Computed values

Formula & Space group & System & Method & Result \\
\hline
Co2IrAl3 & P-3m1 & - & PBEsol & S-wave velocity of the polycrystalline material 3.530 km/s; Θ$_D$ (elastic) 510.1 K \\
AlOCl & Pmmn & 2D slab, 1-layer-thick film & LDA & calculated minimum direct band gap 6.436 eV \\
VS$_2$ & P6$_3$/mmc & 2D slab, 2 monolayers & PBE+D3(BJ) & nearest-neighbor distance averaged over all atoms 2.343 Å; geometric thickness (center to center of the outermost atoms) 8.839 Å; mean interlayer spacing ⟨d⟩ 5.854 Å \\
Hf$_2$TiC$_3$(1 1 0) surface & I4/mmm & 11.3 Å thin film & vdW-DF-cx & density of states within about 0.2 eV of the Fermi energy 0.153 states/eV per atom \\